Simulation summary

At the GW (G₀W₀@r2SCAN) level, the point defect Pb(Sn) (site 1 of 4) in SiSn [P3m1, No. 156] (site fraction 1/16) shows a calculated maximum gap around the Fermi energy of 0.448 eV and a calculated HOMO-LUMO gap of 0.448 eV.
According to TASK, MgAu3Cu [C2/c] has a density of states N(E) averaged over approximately E_F ± 0.4 eV of 0.262 states/eV per atom.
According to r²SCAN, HfCo4Ge6(001) [I-42m, No. 121] (12.8 Å thick film) has a density of states N(E) averaged over approximately E_F ± 0.2 eV of 0.415 states/eV per atom.
According to GGA-PBEsol, Ba2Sr8Mg(110) [C2/m, No. 12] (6.1 Å thick film) has an electron work function of 2.49 eV.
According to GGA-PBEsol, CrIr3(0001) [P63/mmc, No. 194] (4.3 Å thick film) has a surface formation energy of 2.84 J m-2.
According to r²SCAN, the neutral point defect V(Al) (site 1 of 2) in GaAl3Sb4 [Pmm2, No. 25] (supercell size: 32 atoms) has an average outward relaxation of the first-neighbor shell around the defect of -0.170 Å and a largest displacement of a host atom of 0.184 Å.
At the r²SCAN level, a (110) slab of Sr2Ni3 (t ≈ 9 Å, outermost Sr atoms replaced with Ca) shows a density of states N(E) averaged over approximately E_F ± 0.2 eV of 0.886 states/eV per atom.
According to HSE, YSc2InN4 [P2/m] has an average distance from Sc to its 6 nearest neighbors of 2.272 Å.
According to r2SCAN+D4, the neutral point defect V(P) (site 2 of 3) in Ga5AlP3Sb3 [Pmm2, No. 25] (supercell size: 24 atoms) (remark: doubtful) has a net spin magnetization integrated over the cell of 0.500 Bohr magnetons and a maximum spin magnetic moment on a single atom of 0.057 Bohr magnetons.
At the r2SCAN+D3(BJ)-ATM level, the neutral point defect V(Cl) in a sheet of CaOCl (supercell size: 24 atoms) shows a calculated maximum gap around the Fermi energy of 1.769 eV and a calculated HOMO-LUMO gap of 1.769 eV.
According to GGA-PBEsol, Cs2PtBi2 [Cmcm, No. 63] has a ΔH_f of -0.36 eV per atom.
According to GGA-PBEsol, the point defect Zr(Y) in Y2Au3Ga4Al [C222, No. 21] (site fraction 1/6) has a density of states N(E) averaged over approximately E_F ± 0.4 eV of 0.365 states/eV per atom.
According to GGA-PBEsol, the neutral point defect Ag(Cs) in Cs2LuAgCl6 [Fm-3m, No. 225] (relative to the pure elements, supercell of 40 atoms) has an E_form of 4.24 eV.
At the r²SCAN level, CaMgGa2Al [I-4m2, No. 119] shows a ΔH_f of -0.42 eV per atom.
According to GGA-PBEsol, the point defect Al(Ta) in ditantalum pentoxide (Ta2O5) [Pmmn, No. 59] (Al doping level: 12.5%) (remark: doubtful: the moment doesn't fit the electron count, so bands are partly filled on this k-mesh) has a net spin magnetization integrated over the cell of 1.628 Bohr magnetons and a maximum spin magnetic moment on a single atom of 0.810 Bohr magnetons.
At the GGA-PBEsol level, CoTi2S4(010) [C2/m, No. 12] (5.0 Å thick film) shows an electron work function of 5.04 eV.